Computed values

According to hybrid DFT (HSE06), dolomite CaMgC2O6 (space group R-3) (+0.8% uniaxial strain along [11-20]) (remark: doubtful) has a hole eff. mass (directional harmonic avg.) of 3.800 m_0.
At the PBEsol+SOC level, Al$_6$LaMn (space group P4/mmm) (spin-polarized, FM) shows a DOS near E$_F$ (about ±0.4 eV) of 0.517 states/eV per atom, a largest atomic spin magnetic moment of 2.484 Bohr magnetons and a maximum absolute m$_{orb}$ over all atomic sites of 0.025 Bohr magnetons.
At the HSE06+D3 level, carbon bisulfide (CS$_2$) (space group P4$_2$/mnm) shows an electron effective mass m* of 1.55 m_0.
At the SevenNet-0 (machine-learned potential) level, Tl3Na6SbAs2O12 (space group I222) shows a formation energy per atom of -1.49 eV atom⁻¹.
According to EAM (force field), Co$_3$Fe$_3$Ni$_2$Pt$_2$ (space group Pm) (remark: doubtful: it relaxed to a cell whose proportions differ from the given one's by over 8%) has a VRH shear modulus G of 68.96 GPa, a Hill-averaged Young's modulus of 186.3 GPa, a ν$_H$ of 0.351, a longitudinal wave speed c$_L$ in a polycrystal of 4.937 km s⁻¹, a transverse wave speed c$_T$ in a polycrystalline solid of 2.365 km s⁻¹ and a Debye temperature (elastic) of 351.0 K.
According to DFT (r2SCAN), NbRu$_2$Ti$_3$ (space group P4/mmm) (remark: without LO-TO splitting) has a highest Γ-point phonon frequency of 350 1/cm.
At the DFT (r2SCAN) level, As$_2$Ba$_2$Hg (space group Cmc2$_1$) shows a formation energy per atom of -1.09 eV atom⁻¹.
At the PBEsol+SOC level, tetragonal chromium monoboride (pressure: 10 GPa) shows a calculated band gap E$_g$ of 0.00 eV. In the lab, CrB (orthorhombic, Bf type, Cmcm) at ambient pressure shows a band gap of 0 eV (metallic, no gap).